Computed values

Within HSE06, TiMoSi3C5 (space group #156) (+2% biaxial strain in the (0001) plane, other dimensions held) is found to have a calculated band-gap energy of 0.0 eV.